{"compound": "disilicon dinitride oxide", "space_group": "Pbcn", "method": "r²SCAN", "magnetic moment [μB/atom]": 0.0}
{"compound": "Hf4Zr16O37S", "space_group": "P1", "method": "r²SCAN", "magnetic moment [μB/atom]": 0.0}
{"compound": "Pt15RuAsS15", "space_group": "P1", "method": "r²SCAN", "remark": "the magnetic order is undecided", "magnetic moment [μB/atom]": 0.0}
{"compound": "CaLa2Al2TiO9", "space_group": "P3c1", "method": "r²SCAN", "magnetic moment [μB/atom]": 0.0}
{"compound": "Co3NiPd2", "space_group": "Pm", "method": "r²SCAN", "magnetic moment [μB/atom]": 1.2}
{"compound": "bismuth telluride", "space_group": "P-3c1", "method": "optB86b-vdW", "magnetic moment [μB/atom]": 0.0}
{"compound": "Mg2NiCu2Si", "space_group": "C2/m", "method": "HSE", "magnetic moment [μB/atom]": 0.0}
{"compound": "Li2CuP", "space_group": "P63/mmc", "method": "HSE", "magnetic moment [μB/atom]": 0.0}
{"compound": "Ba4Sb2O", "space_group": "I4mm", "method": "r²SCAN", "magnetic moment [μB/atom]": 0.0}
{"compound": "ScH2Br", "space_group": "P21/c", "method": "r²SCAN", "magnetic moment [μB/atom]": 0.0}
{"compound": "Cu2MgSiTe4", "space_group": "I-42m", "method": "r²SCAN", "magnetic moment [μB/atom]": 0.0}
{"compound": "MgMo3N4", "space_group": "P63mc", "method": "GGA-PBEsol", "magnetic moment [μB/atom]": 0.0}
{"compound": "Hf5Nb4C6", "space_group": "C2/m", "method": "r²SCAN", "magnetic moment [μB/atom]": 0.0}
{"compound": "Ni2RhSi6", "space_group": "Cmmm", "method": "r²SCAN", "magnetic moment [μB/atom]": 0.0}
{"compound": "Li4Hg2Al2SiS9", "space_group": "C2", "method": "r²SCAN", "magnetic moment [μB/atom]": 0.0}
{"compound": "Ti6Mo2N9", "space_group": "Imm2", "method": "r²SCAN", "remark": "the magnetic order is undecided", "magnetic moment [μB/atom]": 0.0}